optB86b-vdW on r²SCAN geometries gives Ru on Si's site in TiSi2 in Cmcm (the lowest of the inequivalent sites, rich limits set by the pure elements or spontaneous vacancies, ignoring other compounds) (remark: not checked against measurements) a solution energy of Ru under Ti-rich conditions, relative to bulk Ru of -0.75 eV and a solution energy of Ru under Si-rich conditions, relative to bulk Ru of 0.10 eV.